Simulation summary

## Cs6O2ClBr (space group Cmmm)
WC results
calculated minimum direct band gap: 0.705 eV

## ZrMgLi₂SeS₃ (space group Pm, No. 6)
vdW-DF-cx results
effective mass of electrons: 0.41 mₑ